Computed values

Calculations on an O atom (bonded to 1 In, 2 Ga and 1 Zn; 3.18 Å from the defect) at an O vacancy holding one H (charge -1; as H on metal; the missing O was bonded to 1 In and 3 Ga; nearest metals Ga at 2.0 Å, Ga at 2.2 Å, Ga at 2.5 Å, In at 2.5 Å and In at 2.9 Å) in amorphous InGaZnO4 with r²SCAN (remark: such values missed their lab check; a learned potential made the glass; metals trap two of the electrons, and in HSE06 such forms are almost never as stable as charge +1) yield a ¹⁷O quadrupolar coupling constant C_Q of -1.91 MHz and an EFG tensor asymmetry of 0.72.
Calculations on the band of the skeletal bend at C bonded to Mo and O (mixed with the skeletal bend at Mo bonded to five C and O; the 2nd highest in wavenumber of 4 such; 3 modes per cell) at the reacting site after the step Mo(CO)6 → Mo(CO)5* + CO on α-cristobalite SiO2(101) surface with 4.9 single silanol groups per nm² (cell area 1.6 nm²) with PBEsol (remark: not checked against measurements; the product may have lower forms; rough, from few k-points) yield an absolute IR intensity A per cell (E ∥ surface, both directions summed) of 29 km/mol.